| crystal | system | functional | remark | result |
|---|---|---|---|---|
| H₂O₂ + GeCl(OH)₃ → HCl + Ge(OH)₃(OOH) (in water) | 1 M in pure H2O, no dissociation, no explicit solvent waters | PBE0-D3(BJ)/SMD//B3LYP-D4 | checked against only a few measurements | free energy of reaction ΔGr (T = 25 °C) 53.5 kJ mol⁻¹ |
| aqueous HF + Ge(OH)₃(OGeF₂(OH)) reaction that gives GeF₃(OH) + Ge(OH)₄ | 1 M in pure H2O, no dissociation, no explicit solvent waters | ωB97M-V/SMD//B3LYP-D4 | checked against only a few measurements; the continuum hydrates HF too weakly | free energy of reaction ΔGr (T = 25 °C) -12.0 kJ mol⁻¹; ΔrE (electronic) -1.8 kJ mol⁻¹ |
| H₂O₂ + GeH₂F(GeH₃) → H₂O + GeHF(OH)(GeH₃) (in water) | 1 M in pure H2O, no dissociation, no explicit solvent waters | DLPNO-CCSD(T)/CBS//B3LYP-D4 plus ωB97M-V/SMD solvation | checked against only a few measurements | free energy of reaction ΔGr (T = 25 °C) -386.0 kJ mol⁻¹ |
| HCl + Ga(OH)₂(PH₂)(H₂O) → PH₃ + GaCl(OH)₂(H₂O) (in water) | 1 M in pure H2O, no dissociation, no explicit solvent waters | PBE0-D3(BJ)/SMD//B3LYP-D4 | checked against only a few measurements | free energy of reaction ΔGr (T = 25 °C) -77.4 kJ mol⁻¹ |